Formula, Space group, System, Method, Remark, Electron affinity [eV], measured
GaAs (gallium(III) arsenide), -, "(110) surface, 12.1 Å film", WC, -, 4.06, "electron affinity 4.07 eV (single crystal, (110) face, photoelectric threshold minus gap)"
SnGeS2Se2, -, isolated sheet, r²SCAN, doubtful, 5.75, -
alpha-quartz silicon dioxide, "P3221, #154", "(0001) surface, 7.3 Å film", PBEsol, -, 4.92, SiO2 (phase not stated): electron affinity 0.9 eV
GeSiO4, C2, "(001) surface, 12.7 Å film", r²SCAN, -, 4.70, -
TlAlPAs, "P3m1, #156", "(11-20) surface, 8.2 Å film", HSE06+D3(BJ), -, 3.94, -
Mg2SnSiN4, I-4, "(100) surface, 4.7 Å film", PBE+D3, -, 3.65, -
ordered Hf0.5Zr0.5O2, "I41/a, #88", "(110) surface, 3.5 Å film", LDA, -, 2.74, -
YScN2, "P4/mmm, #123", "(110) surface, 7.1 Å film", HSE06, -, 2.55, -
AlN (aluminum nitride), -, isolated sheet, HSE06, -, 2.08, -
MgBi2O6, P42/mnm, "(100) surface, 4.9 Å film", r2SCAN0, -, 6.48, -
Si2P2O, Cmc21, "(010) surface, 12.7 Å film", PBE0@PBE, -, 3.53, -
BiSbS3, "Cm, #8", "isolated sheet, 1 layer", LDA, doubtful, 5.10, -
Mo3TeSe5, -, isolated sheet, SCAN, doubtful, 4.12, -
LiZnP (lithium zinc phosphide), "F-43m, #216", "(110) surface, 18.3 Å film", PBE0@PBE, -, 2.40, -
corundum-type rhodium sesquioxide, -, "(0001) surface, 4.6 Å film", optB88-vdW, -, 5.10, -
ZrSSe, P3m1, "sheet, 2 layers", PBE+D3(BJ), doubtful, 5.20, -
orthorhombic ZnSb, Pbca, "(010) surface, 7.7 Å film", PBEsol, -, 3.98, -
ordered SnS1.5Se0.5, "Cm, #8", "isolated sheet, 2 layers", r²SCAN, doubtful, 5.13, -
scheelite-type strontium molybdate, -, "(001) surface, 9.1 Å film", r²SCAN, -, 3.30, -
GeS2 (germanium(IV) sulfide), "P42/nmc, #137", "isolated sheet, 4 layers", r2SCAN+D3(BJ), -, 4.31, -
SrCaSTe, "R3m, #160", "(11-20) surface, 6.6 Å film", PW91, -, 2.30, -
beta-germanium(IV) nitride, "P63/m, #176", "(0001) surface, 4.6 Å film", PBEsol, -, 5.67, -
Li2TaNbO6, R-3, "(11-20) surface, 10.4 Å film", PBE, "doubtful: the cells may differ in a second way, such as a distortion that only some of them made, so their differences needn't come from the stated change", 3.57, -
3R-MoS2, R3m, "sheet, 3 layers", PBE+D3(BJ), doubtful, 4.16, MoS2 (P63/mmc): electron affinity 4 eV
wurtzite magnesium telluride, "P63mc, #186", "(10-10) surface, 7.9 Å film", LDA, -, 3.56, -
Mg2SnS3, "P-3m1, #164", "(10-10) surface, 13.1 Å film", r2SCAN+D3(BJ), -, 2.94, -
NaLi2Sc3N3Cl3, Cm, "(010) surface, 10.0 Å film", PBEsol, -, 2.18, -
Ba2ZnMoO6, "Fm-3m, #225", "(110) surface, 5.8 Å film", WC, -, 3.01, -
AlBAs2, "R3m, #160", "(11-20) surface, 9.3 Å film", HSE06, -, 4.30, -
CaCdBr4, -, isolated sheet, PBE, -, 4.10, -
In2AlAs2Sb, "Imm2, #44", "(100) surface, 4.4 Å film", RPBE, -, 3.67, -
ordered PbS0.75Te0.25, "C2/m, #12", "(100) surface, 21.3 Å film", HSE06@PBE, -, 4.27, -